Compound & Space group & Method & Net magnetic moment [μB per atom] \\
\hline
monoclinic Sc4V6C9 & P2/m & r2SCAN meta-GGA & 0.00 \\
orthorhombic ZnWO4 & Cmcm & r2SCAN+U & 0.00 \\